First-principles data

a-InGaZnO4 obtained at a quenching rate of 3 K ps⁻¹, H atom (neighbours Zn at 2.21 Å (which has 4 O); nearest O at 2.52 and 2.57 Å; H at 0.767 Å) at an O vacancy holding two H (charge +1; as H2; the missing O was bonded to 1 In, 1 Ga and 1 Zn; nearest metals In at 2.1 Å, Zn at 2.4 Å, Zn at 2.9 Å, Ga at 3.0 Å and Ga at 3.2 Å) / HSE06 on r2SCAN geometries (remark: a learned potential made the glass; it may ionize in a larger cell; this form is never the stable one in HSE06) / net s spin on the atom (in its PAW sphere) 0.028 electrons